We ran transition-state theory on r2SCAN+rVV10 on the reaction MoO2Cl2 → MoO2Cl* + Cl* on amorphous InGaZnO4 with 6.9×10¹⁴ OH/cm² (1.16 nm² cell, gas at 10 Pa) (remark: this method missed its lab check on sticking probabilities; no saddle was found; one patch of a glass that a learned potential made; the adsorbed molecule has a nearly broken bond; the slab has a lower form) and found that its log₁₀ of the forward reaction rate per surface site (s⁻¹) at 250 °C, back reaction ignored is 4.2.
We ran transition-state theory on r2SCAN+rVV10 on the reaction BCl3 → BCl2* + Cl* on clean p(2×2)-reconstructed Si0.5Ge0.5(100) surface with asymmetric dimers (1.22 nm² cell, gas at 10 Pa) (remark: this method missed its lab check on sticking probabilities; no saddle was found; one random arrangement of the alloy) and found that its log₁₀ of the forward reaction rate per surface site (s⁻¹) at 250 °C, back reaction ignored is 4.3.
When the reaction HfCl4 → HfCl3* + Cl* at a full inhibitor layer of C6H6 (bound by C6H6 → C6H6*; 2.5 per nm²), less one molecule per cell, on bare Ru(0001) (1.57 nm² cell, gas at 10 Pa) is calculated with transition-state theory on rev-vdW-DF2//r2SCAN+rVV10 (remark: not checked against measurements; no saddle was found; the inhibitors move aside, over an unknown barrier; the products lie above the transition state; with estimated vibrations), the log₁₀ of the forward reaction rate per surface site (s⁻¹) at 250 °C, back reaction ignored is 4.1.
We ran transition-state theory on optB88-vdW//r2SCAN+rVV10 on the reaction SiMe2(NMe2)2 → SiC6H18N2(H)* (in which the surface's O-H bond parts, with what it took from the surface in brackets; SiMe2(NMe2)2 = bis(dimethylamino)dimethylsilane) on O-terminated TiN(111) with 1 ML O on the sites of the next N layer and H on 1/3 of the O atoms (0.93 nm² cell, gas at 10 Pa) (remark: r2SCAN+rVV10 missed its lab check on sticking probabilities; no saddle was found) and found that its log₁₀ of the forward reaction rate per surface site (s⁻¹) at 250 °C, back reaction ignored is 4.3.
We ran transition-state theory on HSE06-D3(BJ)//r2SCAN+rVV10 on the reaction Hf(NMe2)4 → HfC8H24N4(H)* (in which the surface's O-H bond parts, with what it took from the surface in brackets; Hf(NMe2)4 = tetrakis(dimethylamido)hafnium) at a full inhibitor layer of 1,2,4-triazole (bound by triazole + OH* → C2H2N3* + H2O; 4.2 per nm²), less one molecule per cell, on amorphous HfO2 with 6.7×10¹⁴ OH/cm² (1.19 nm² cell, gas at 10 Pa) (remark: not checked against measurements; one patch of a glass that a learned potential made; with estimated vibrations) and found that its log₁₀ of the forward reaction rate per surface site (s⁻¹) at 250 °C, back reaction ignored is 4.1.
We ran transition-state theory on r2SCAN+rVV10 on the reaction O-H* + Mo(C6H6)2 → O-Mo(C6H6)(C6H6·H)* at a full inhibitor layer of bis(dimethylamino)dimethylsilane (bound by SiMe2(NMe2)2 + H* → SiC4H12N* + C2H7N; 2.1 per nm²), less one molecule per cell, on amorphous SiO2 with 4.1×10¹⁴ OH/cm² (1.45 nm² cell, gas at 10 Pa) (remark: not checked against measurements; a spectator ligand has slipped on or left its metal; a structure isn't fully relaxed; one patch of a glass that a learned potential made; the reference layer relaxed to a lower form; the slab has a lower form; with estimated vibrations) and found that its log₁₀ of the forward reaction rate per surface site (s⁻¹) at 250 °C, back reaction ignored is -12.6.
When the reaction MoCl5 → MoCl4* + Cl* at a full inhibitor layer of imidazole (bound by imidazole → C3H3N2* + ½ H2; 5.9 per nm²), less one molecule per cell, on pristine Mo(110) (1.54 nm² cell, gas at 10 Pa) is calculated with transition-state theory on optB88-vdW//r2SCAN+rVV10 (remark: not checked against measurements; each molecule is taken to wait as the bound ion; the adsorbed precursor is ionized, so this holds only at about one per cell; with estimated vibrations), the log₁₀ of the forward reaction rate per surface site (s⁻¹) at 400 °C, back reaction ignored is 4.1.
We ran transition-state theory on rev-vdW-DF2//r2SCAN+rVV10 on the reaction AlMe3 → AlMe2* + Me* (AlMe3 = trimethylaluminium) on bare Co(0001) (0.84 nm² cell, gas at 10 Pa) (remark: this method missed its lab check on sticking probabilities; a lower, reacted state exists; no saddle was found; the adsorbed molecule has a nearly broken bond) and found that its log₁₀ of the forward reaction rate per surface site (s⁻¹) at 250 °C, back reaction ignored is 4.4.
We ran transition-state theory on r2SCAN+rVV10 on the reaction [S]* + HfCl4 → Cl* + [S]HfCl3* at a full inhibitor layer of 1,2-ethanedithiol (bound by ethanedithiol → C2H4* + 2 S* + H2; 2.0 per nm²) on pristine W(110) (1.48 nm² cell, gas at 10 Pa) (remark: not checked against measurements; with estimated vibrations) and found that its log₁₀ of the forward reaction rate per surface site (s⁻¹) at 250 °C, back reaction ignored is 4.1.
When the reaction Ru(EtCp)(NC4H4) → RuC11H13N(H)* (in which the surface's O-H bond parts, with what it took from the surface in brackets; Ru(EtCp)(NC4H4) = (ethylcyclopentadienyl)(pyrrolyl)ruthenium) on amorphous MoO3 with 4.1 OH per nm² (a model of molybdenum's native oxide) (1.46 nm² cell, gas at 10 Pa) is calculated with transition-state theory on rev-vdW-DF2//r2SCAN+rVV10 (remark: this method missed its lab check on sticking probabilities; a higher saddle may lie on the way; no saddle was found; one patch of a glass that a learned potential made), the log₁₀ of the forward reaction rate per surface site (s⁻¹) at 250 °C, back reaction ignored is 4.2.
We ran transition-state theory on HSE06-D3(BJ)//r2SCAN+rVV10 on the reaction pyridine → C5H5N(H)* (in which the surface's O-H bond parts, with what it took from the surface in brackets) on amorphous WO3 with an OH density of 4.1 nm⁻², as a model of native W oxide (1.46 nm² cell, gas at 10 Pa) (remark: r2SCAN+rVV10 missed its lab check on sticking probabilities; no saddle was found; one patch of a glass that a learned potential made) and found that its log₁₀ of the forward reaction rate per surface site (s⁻¹) at 250 °C, back reaction ignored is 4.4.
When the reaction [C2H3O2]* + MoCl5 → Cl* + [C2H3O2]MoCl4* at a full inhibitor layer of acetic acid (bound by AcOH + OH* → C2H3O2* + H2O; 3.8 per nm²), less one molecule per cell, on OH-terminated disordered RuO2 layer on Ru(0001) at 3.8 OH/nm², modelling native ruthenium oxide (1.57 nm² cell, gas at 10 Pa) is calculated with transition-state theory on r2SCAN+rVV10 (remark: not checked against measurements; one patch of a glass that a learned potential made; the reference layer relaxed to a lower form; with estimated vibrations), the log₁₀ of the forward reaction rate per surface site (s⁻¹) at 400 °C, back reaction ignored is 4.1.
When the reaction Hf(MeCp)2Me(OMe) → Hf(MeCp)2(OMe)* + Me* (Hf(MeCp)2Me(OMe) = methoxo(methyl)bis(methylcyclopentadienyl)hafnium) on bare cubic TaN(100), distorted (1.54 nm² cell, gas at 10 Pa) is calculated with transition-state theory on r2SCAN+rVV10 (remark: this method missed its lab check on sticking probabilities; a structure isn't fully relaxed; its electronic state is in doubt; no saddle was found; the ideal slab's distortion is peculiar to this cell), the log₁₀ of the forward reaction rate per surface site (s⁻¹) at 250 °C, back reaction ignored is 4.1.
When the reaction SiMe3(NMe2) → SiC5H15N(H)* (in which the surface's O-H bond parts, with what it took from the surface in brackets; SiMe3(NMe2) = (dimethylamino)trimethylsilane) on GaN(0001) with 0.75 ML OH + 0.25 ML H2O on the surface Ga atoms (1.05 nm² cell, gas at 10 Pa) is calculated with transition-state theory on r2SCAN+rVV10 (remark: this method missed its lab check on sticking probabilities; no saddle was found; the polar slab has an unscreened field; the slab has a lower form), the log₁₀ of the forward reaction rate per surface site (s⁻¹) at 250 °C, back reaction ignored is 4.3.
We ran transition-state theory on ωB97M-V//r2SCAN+rVV10 on the reaction CF3COOH → C2O2F3* + H* on amorphous Al2O3 with 7.2×10¹⁴ OH/cm² (1.11 nm² cell, gas at 10 Pa) (remark: r2SCAN+rVV10 missed its lab check on sticking probabilities; no saddle was found; one patch of a glass that a learned potential made; the slab has a lower form) and found that its log₁₀ of the forward reaction rate per surface site (s⁻¹) at 250 °C, back reaction ignored is 4.3.
We ran transition-state theory on optB88-vdW//r2SCAN+rVV10 on the reaction MoO2Cl2 → MoO2Cl* + Cl* on bare Ir(111) (1.02 nm² cell, gas at 10 Pa) (remark: r2SCAN+rVV10 missed its lab check on sticking probabilities; a higher saddle may lie on the way; the adsorbed molecule has a nearly broken bond) and found that its log₁₀ of the forward reaction rate per surface site (s⁻¹) at 250 °C, back reaction ignored is 4.2.